A (110) surface slab of Ti6C5 (thickness ≈ 9 Å, Zr substituted for the outermost Ti) was studied in HSE06 hybrid DFT, where its theoretical Eg equals 0.00 eV.

The (010) face of CaAu3Sn3 [#11] (7.0 Å slab) was studied in HSE06 hybrid DFT, where its theoretical Eg equals 0.00 eV.

Within DFT (PBEsol), SrMg3Hf2Zr2Sb8 [#12] is found to have a theoretical Eg of 0.00 eV.

Within HSEsol, eta-Mn3N2 (remark: not the ground state) is found to have a theoretical Eg of 0.00 eV.

Within r2SCAN meta-GGA, GaFeN2 [P-4m2] (remark: doubtful: a missing or small moment may come from starting with too little spin, or none) is found to have a theoretical Eg of 0.00 eV.

Within N12, a two-dimensional crystal of NbMo2S5Se [#8] (1L) is found to have a theoretical Eg of 0.00 eV.

CrNbF6 [#123] was studied in DFT (PBEsol), where its theoretical Eg equals 0.00 eV.

Within HSE06 hybrid DFT, the (11-20) face of SnGe8C [#160] (3.9 Å slab) (remark: doubtful) is found to have a theoretical Eg of 0.21 eV.

The (10-10) face of MgCN2 [#166] (6.6 Å slab) was studied in DFT-LDA, where its theoretical Eg equals 0.00 eV.

Within r2SCAN-L, SrPb3V2O8 [#38] is found to have a theoretical Eg of 0.00 eV.

Within DFT-LDA, the (101) face of CaNi4Sn2 [#140] (8.1 Å slab) is found to have a theoretical Eg of 0.00 eV.

Pb2CdTeSe2 [#5] was studied in r2SCAN meta-GGA, where its theoretical Eg equals 0.47 eV.

Within HISS, the (101) face of MoCuAl4 [#123] (13.5 Å slab) is found to have a theoretical Eg of 0.00 eV.

Within HSE06 hybrid DFT, the (110) face of ScCoCuIn [#216] (8.8 Å slab) is found to have a theoretical Eg of 0.00 eV.

Within DFT-LDA, a two-dimensional crystal of Ag2RhCl6 [#148] (2-layer) is found to have a theoretical Eg of 0.00 eV.

The (001) surface of Zr6Ru5Pd [Immm] (6.9 Å film) was studied in HISS, where its theoretical Eg equals 0.00 eV.

Within HISS+SOC, the (010) face of CsSnF3 [#62] (4.5 Å slab) is found to have a theoretical Eg of 5.62 eV.

ordered MgSe0.125Te0.875 [#25] was studied in r2SCAN+D3(BJ)-ATM, where its theoretical Eg equals 2.87 eV.

The (11-20) face of Ti4InGeC2 [#187] (7.7 Å slab) was studied in HISS, where its theoretical Eg equals 0.00 eV.

A sheet of AsSe2 [C2/m] (2 layers) was studied in HISS+SOC, where its theoretical Eg equals 1.47 eV.

Within PBEsol+U, SmTlSe2 [#166] is found to have a theoretical Eg of 0.00 eV.

A (11-20) surface slab of Fe6Co (t_film ≈ 10 Å, surface ∥ parent {321}_cubic, outermost Fe → Al) was studied in DFT (PBEsol), where its theoretical Eg equals 0.00 eV.

The (110) face of Ru4FeAl5 [#123] (4.2 Å slab) was studied in PBEsol+DMFT, where its theoretical Eg equals 0.00 eV.

Within r2SCAN meta-GGA, CrRuPt4 [#38] (remark: doubtful) is found to have a theoretical Eg of 0.00 eV.

The (010) face of Ba6Mg2In [#69] (14.9 Å slab) was studied in r2SCAN meta-GGA, where its theoretical Eg equals 0.00 eV.

The (100) face of SrSiAs2O8 [#12] (11.8 Å slab) was studied in DFT (PBEsol), where its theoretical Eg equals 0.00 eV.

La8AgGa2 [#12] was studied in r2SCAN meta-GGA, where its theoretical Eg equals 0.00 eV.

NiAgCu4Al2 [R3m] was studied in DFT (PBEsol), where its theoretical Eg equals 0.00 eV.

Within r2SCAN meta-GGA, HfAg7Au [#44] is found to have a theoretical Eg of 0.00 eV.

The (0001) surface of MnFe3 [P63/mmc] (9.7 Å film) was studied in HSE06 hybrid DFT, where its theoretical Eg equals 0.00 eV.

The (100) face of YAgS2 [#10] (19.4 Å slab) was studied in HSE06 hybrid DFT, where its theoretical Eg equals 3.01 eV.

Within HSE06 hybrid DFT, a (001) surface slab of ZrTiSi (approximately 7 Å thick, indexed in the unit cell of the ordered structure) is found to have a theoretical Eg of 0.00 eV.